Computed values

Crystal  Space group  Method  Result
terbium yttrium vanadium oxide TbYV2O8  I-4m2, no. 119  r²SCAN  electrons per atom (filled shells, O 2p) 4.8; band centre from the valence band top (filled shells, O 2p) -1.92 eV
C22H28Br2N4O2PdS2  P-1  r2SCAN+rVV10  electrons per atom (filled shells, N 2p) 3.6; band centre from the valence band top (filled shells, N 2p) -6.09 eV; electrons per atom (filled shells, H 1s) 0.7; band centre from the valence band top (filled shells, H 1s) -5.55 eV; electrons per atom (filled shells, Pd 4d) 9.0; band centre from the valence band top (filled shells, Pd 4d) -1.66 eV
intermetallic Mg5Au2In2  Cmce, no. 64  r²SCAN  electrons per atom (filled shells, Au 5d) 9.8; band centre from the Fermi level (filled shells, Au 5d) -5.21 eV; electrons per atom (filled shells, In 5s) 1.7; band centre from the Fermi level (filled shells, In 5s) -5.23 eV; electrons per atom (filled shells, In 5p) 2.9; band centre from the Fermi level (filled shells, In 5p) -2.19 eV
gadolinium neptunium chloride GdNpCl6  C2, no. 5  r2SCAN+rVV10  electrons per atom (filled shells, Cl 3p) 5.4; band centre from the valence band top (filled shells, Cl 3p) -3.72 eV
intermetallic BaCu2GaSn  P4/nmm, no. 129  r²SCAN  electrons per atom (filled shells, Ga 4p) 2.8; band centre from the Fermi level (filled shells, Ga 4p) -2.34 eV; electrons per atom (filled shells, Sn 5s) 1.6; band centre from the Fermi level (filled shells, Sn 5s) -7.16 eV; electrons per atom (filled shells, Sn 5p) 3.1; band centre from the Fermi level (filled shells, Sn 5p) -2.73 eV
potassium silver iridium chloride KAg2IrCl6  R-3, no. 148  r2SCAN+rVV10  electrons per atom (filled shells, K 3p) 6.0; band centre from the valence band top (filled shells, K 3p) -12.97 eV; electrons per atom (filled shells, Ag 4d) 9.9; band centre from the valence band top (filled shells, Ag 4d) -1.91 eV; electrons per atom (filled shells, Ir 5d) 7.4; band centre from the valence band top (filled shells, Ir 5d) -2.32 eV
Zr8O2N  P-3m1  r²SCAN  electrons per atom (filled shells, Zr 4d) 2.8; band centre from the Fermi level (filled shells, Zr 4d) -1.85 eV; electrons per atom (filled shells, O 2p) 4.8; band centre from the Fermi level (filled shells, O 2p) -6.87 eV; electrons per atom (filled shells, N 2p) 4.1; band centre from the Fermi level (filled shells, N 2p) -4.93 eV
C17H12ClNO  P-1, no. 2  r2SCAN+rVV10  electrons per atom (filled shells, C 2p) 2.8; band centre from the valence band top (filled shells, C 2p) -4.94 eV; electrons per atom (filled shells, H 1s) 0.7; band centre from the valence band top (filled shells, H 1s) -6.09 eV; electrons per atom (filled shells, O 2p) 4.7; band centre from the valence band top (filled shells, O 2p) -3.44 eV
CaRh2Al9  P6/mmm  r²SCAN  electrons per atom (filled shells, Rh 4d) 8.5; band centre from the Fermi level (filled shells, Rh 4d) -4.03 eV; electrons per atom (filled shells, Al 3p) 2.2; band centre from the Fermi level (filled shells, Al 3p) -3.70 eV
intermetallic LaAl12  I4/mmm, no. 139  r²SCAN  electrons per atom (filled shells, La 5d) 2.4; band centre from the Fermi level (filled shells, La 5d) -2.68 eV; electrons per atom (filled shells, La 4f) 0.2; band centre from the Fermi level (filled shells, La 4f) -1.18 eV; electrons per atom (filled shells, Al 3p) 2.0; band centre from the Fermi level (filled shells, Al 3p) -4.19 eV
copper chromium ruthenium oxide CuCrRuO6  Cc, no. 9  r2SCAN+U  electrons per atom (filled shells, Cu 3d) 9.2; band centre from the valence band top (filled shells, Cu 3d) -3.89 eV; electrons per atom (filled shells, Cr 3d) 3.9; band centre from the valence band top (filled shells, Cr 3d) -3.50 eV; electrons per atom (filled shells, Ru 4d) 5.5; band centre from the valence band top (filled shells, Ru 4d) -4.78 eV
MnPrGeO5  P-1, no. 2  r2SCAN+U  electrons per atom (filled shells, Pr 5d) 1.1; band centre from the valence band top (filled shells, Pr 5d) -3.68 eV; electrons per atom (filled shells, Mn 3d) 4.9; band centre from the valence band top (filled shells, Mn 3d) -3.43 eV; electrons per atom (filled shells, Ge 4s) 0.5; band centre from the valence band top (filled shells, Ge 4s) -7.86 eV
potassium gallium zirconium chloride KGaZrCl6  P4_2nm, no. 102  r2SCAN+rVV10  electrons per atom (filled shells, K 3p) 6.0; band centre from the valence band top (filled shells, K 3p) -12.04 eV; electrons per atom (filled shells, Ga 4s) 1.9; band centre from the valence band top (filled shells, Ga 4s) -2.26 eV; electrons per atom (filled shells, Ga 4p) 0.8; electrons per atom (filled shells, Zr 4d) 2.4
C20H12N4NiS8  P-1  r2SCAN+rVV10  electrons per atom (filled shells, Ni 3d) 8.6; band centre from the Fermi level (filled shells, Ni 3d) -2.62 eV; electrons per atom (filled shells, C 2p) 2.6; band centre from the Fermi level (filled shells, C 2p) -5.83 eV; electrons per atom (filled shells, N 2p) 3.4; band centre from the Fermi level (filled shells, N 2p) -4.49 eV
Y2Ni12As7  P-6  r²SCAN  electrons per atom (filled shells, Y 4d) 2.4; band centre from the Fermi level (filled shells, Y 4d) -3.26 eV; electrons per atom (filled shells, Ni 3d) 8.9; band centre from the Fermi level (filled shells, Ni 3d) -2.12 eV; electrons per atom (filled shells, As 4s) 1.6; band centre from the Fermi level (filled shells, As 4s) -12.63 eV
PbCs4Ge3Br12  Im-3m, no. 229  r2SCAN+rVV10  electrons per atom (filled shells, Cs 5p) 6.0; band centre from the valence band top (filled shells, Cs 5p) -8.73 eV; electrons per atom (filled shells, Pb 6s) 1.9; band centre from the valence band top (filled shells, Pb 6s) -7.94 eV; electrons per atom (filled shells, Pb 6p) 1.5; electrons per atom (filled shells, Ge 4s) 1.9